Computed values

| Compound | Case | Theory | Remark | log10 of the net turnover frequency in s⁻¹ at 150 °C, neglecting competing reactions | log10 of the net turnover frequency in s⁻¹ at 250 °C, neglecting competing reactions | log10 of the net turnover frequency in s⁻¹ at 350 °C, neglecting competing reactions |
|---|---|---|---|---|---|---|
| amorphous Al2O3 with 7.2 OH per nm² | reaction O-H* + AlMe3 → O-AlMe2* + CH4 (AlMe3 = trimethylaluminium) at a full inhibitor layer of (dimethylamino)trimethylsilane (bound by SiMe3(NMe2) + H* → SiC3H9* + C2H7N; 2.7 per nm²), less one molecule per cell,, 1.11 nm² cell, gas at 10 Pa | transition-state theory on ωB97M-V//r2SCAN+rVV10 | not checked against measurements; one patch of a glass that a learned potential made; the slab has a lower form; with estimated vibrations | 4.5 | 4.4 | 4.4 |